DFT results

When substitutional vanadium on the platinum site in pyrite PtN2 (on 1 of 8 sublattice sites) is calculated with PBEsol+DMFT, the largest long-lived d-shell local moment in the paramagnetic state is 1.877 Bohr magnetons and the maximum short-time (τ = 0) d-shell moment is 2.288 Bohr magnetons.
When VZnO3 (space group Cmcm) is calculated with DFT (PBEsol), the density ρ is 3.928 g/cc, the average nearest-neighbor distance is 1.816 Å, the lattice parameter a is 5.252 Å, the unit cell dimension b is 10.19 Å, the length of lattice vector c is 5.194 Å and the average bond length from Zn to its 5 closest atoms is 2.034 Å.